First-principles data

| compound | system | functional | remark | result |
|---|---|---|---|---|
| CH<sub>3</sub>CH(CH<sub>3</sub>)NCHCH on the mixed nickel/silicon-terminated NiSi (111) surface | - | RPBE//rev-vdW-DF2 | the same calculation in rev-vdW-DF2 missed its lab check | formation energy (gas-phase references: CH<sub>4</sub>, NH<sub>3</sub>, H<sub>2</sub>) 4.75 eV |
| substitutional chlorine impurity (Cl_O) in amorphous InGaZnO<sub>4</sub> prepared by melt quenching at 270 K/ps | original O coordination: 1 Ga at 1.83 Å, 1 Zn at 2.02 Å, 2 In at 2.14 and 2.21 Å, electron chemical potential at the CBM, referred to half a molecule each of Cl<sub>2</sub> and O<sub>2</sub> | DFT-HSE06 | a learned potential made the glass; not checked against measurements; one site in one model; includes a lasting rearrangement of the glass | formation energy of the defect in the -1 charge state 3.72 eV |
| molecular O<sub>2</sub> trapped interstitially in an amorphous In/Ga/Zn oxide, In:Ga:Zn = 1:1:4 | void-adjacent site, q = 0 geometry: triplet O<sub>2</sub>, d(O–Zn) = 2.44 Å, no metal bond on the second O, E<sub>F</sub> = E<sub>CBM</sub>, referenced to gas-phase O<sub>2</sub> | HISS | a learned potential made the glass; not checked against measurements, and a related check on crystals missed; without dispersion; one site in one model | formation energy of the defect in the 0 charge state 1.03 eV; formation energy of the defect in the -1 charge state -0.53 eV; formation energy of the defect in the -2 charge state -1.38 eV |
| N on O's site in amorphous In-Ga oxide (In:Ga = 1:1) | at an O site originally bonded to Ga at 1.89 Å, Ga at 1.92 Å, In at 2.16 Å, Ga at 2.20 Å, Fermi level at the conduction band minimum, against ½N2 and ½O2 | DFT-HSE06 | a learned potential made the glass; not checked against measurements, and a related check on crystals missed; a single hole may be bound too weakly; one site in one model | formation energy of the defect in the 0 charge state 4.97 eV |
| a-Ga-Zn-O (Ga:Zn = 2:1) containing an O_i defect | peroxide when q = 0, with d(O–Ga) = 1.85, 1.97 Å for one O, d(O–Zn) = 2.03 Å and d(O–Ga) = 2.13 Å for the other, ε<sub>F</sub> at the CBM, O-rich limit (½O<sub>2</sub> reference) | HISS | a learned potential made the glass; not checked against measurements, and a related check on crystals missed; one site in one model | formation energy of the defect in the 0 charge state 1.02 eV; formation energy of the defect in the -2 charge state -2.67 eV |
| cyclo-C(CHC)CHCHCHCH adsorption structure on Ni(111) | - | r2SCAN+rVV10//rev-vdW-DF2 | the same calculation in rev-vdW-DF2 missed its lab check | formation energy with CH<sub>4</sub>(g) and H<sub>2</sub>(g) as reference states 7.79 eV |
| surface-bound SiFN(CH<sub>3</sub>)<sub>2</sub> on (10-11)-oriented hexagonal MoSi<sub>2</sub> with silicon termination | - | RPBE//rev-vdW-DF2 | the same calculation in rev-vdW-DF2 missed its lab check | formation energy against CH<sub>4</sub>(g), NH<sub>3</sub>(g), SiH<sub>4</sub>(g), HF(g) and H<sub>2</sub>(g) 0.51 eV |
| MoF2 adsorbed on Si-terminated Mo3Si(110) | - | rev-vdW-DF2 | this method missed its lab check | formation energy relative to Mo(s), HF(g) and H<sub>2</sub>(g) -1.17 eV |
| Al(dmap)Cl adsorbed on Al-terminated θ-CuAl2(001) | dmap: 1-dimethylamino-2-propoxide | r2SCAN+rVV10//rev-vdW-DF2 | the same calculation in rev-vdW-DF2 missed its lab check | formation energy (against Al(s), CH4(g), H2O(g), NH3(g), HCl(g) and H2(g)) 0.74 eV |
| Rh(cyclo[CH2CH2CHCHCH2CHCHCH]) adsorbed on Rh(111) precovered with 4.0 N per nm² | surface cell area 1.01 nm² | RPBE//rev-vdW-DF2 | the same calculation in rev-vdW-DF2 missed its lab check on clean surfaces | formation energy relative to Rh(s), CH<sub>4</sub>(g) and H<sub>2</sub>(g) 9.70 eV; ΔΔE_ads vs. clean surface (positive = weaker binding) 0.09 eV |
| O interstitial in amorphous In-Ga-Zn-O (In:Ga:Zn = 3:1:1) | at a site where it rests at charge 0 as a peroxide ion, with O bonded to In at 2.26 Å, In at 2.29 Å, In at 2.31 Å, and O bonded to In at 2.27 Å, In at 2.28 Å, Fermi level at the conduction band minimum, against ½O2 | DFT-r2SCAN | a learned potential made the glass; not checked against measurements, and a related check on crystals missed; a single hole may be bound too weakly; one site in one model | formation energy of the defect in the -1 charge state 0.23 eV |
| oxygen interstitial (O_i) in amorphous Ga<sub>2</sub>O<sub>3</sub> | site hosting a peroxo group at defect charge 0, each O bound to two Ga (1.93, 1.96 Å for one and 2.03, 2.12 Å for the other), Fermi level at the bottom of the conduction band, with respect to 1/2 O<sub>2</sub> | HISS | a learned potential made the glass; not checked against measurements, and a related check on crystals missed; one site in one model | formation energy of the defect in the 0 charge state 1.17 eV; formation energy of the defect in the -2 charge state -3.16 eV |